Calculated properties

Ca4Ni13 [R-3m, rhombohedral] by r2SCAN -> bulk modulus 87 GPa
Pb2Si2O7 [C2, monoclinic], (0 0 1) facet by r2SCAN -> work function 6.1 eV
Ga2GeSe4 [P21] by r²SCAN+rVV10 -> volume 26 Å³/atom
inverse spinel copper(II) gallate [Imma, orthorhombic] by r²SCAN+U+rVV10 -> bulk modulus 207 GPa